Calculated properties

compound	space group	method	G [GPa]	modulus of elasticity [GPa]
Zr4N5	C2/m	DFT-r2SCAN	123	311
Mn3InN	Pm-3m	DFT-PBEsol	122	302
AlZr6N3	P21/m	DFT-r2SCAN	76	196
BaMn3O6	C2/m	DFT-r2SCAN	39	100
ordered Hf1.5Ti0.5N	Pm	DFT-r2SCAN	108	274
NaNb6Te8	P-3	r²SCAN+rVV10	45	111
Sc4SnN3	P63/mmc	DFT-r2SCAN	110	265
BaTaS3	P63/mmc	r²SCAN+rVV10	16	45